First-principles data

PBEsol run on monoclinic NaSb (No. 14) finished: shortest distance from Na to another atom = 3.202 Å